Computed values

compound	system	theory	remark	result
CH₂CH₂OH adsorbed on Ru(0001) precovered with p-cymene at 0.6 molecules per nm²	1.59 nm² cell, cymene: p-cymene	RPBE//rev-vdW-DF2	the same calculation in rev-vdW-DF2 missed its lab check on clean surfaces	formation energy E_f with respect to gaseous CH₄, H₂O and H₂ 2.63 eV
CHC(CF₃)O on the (100) surface of rhodium	-	rev-vdW-DF2	this method missed its lab check	formation energy with CH₄(g), H₂O(g), HF(g) and H₂(g) as reference species 4.21 eV